Calculated properties

We ran r²SCAN+rVV10 on the reaction AsH2C(CH3)3(g) → AsHC(CH3)3* + H* (dissociative adsorption) at neighbouring atoms of two dimers in one row (bare Ge and bare Ge) on clean Si(001)-(2×1) (2.36 nm² cell) and found that its As-Ge distance at the transition state (a bond that the reaction forms) is 2.44 Å, its H-Ge distance at the transition state (a bond that the reaction forms) is 1.81 Å, its As-H distance at the transition state (a bond that the reaction breaks) is 1.86 Å and its lower bound on the transition state's imaginary frequency is 761 cm-1.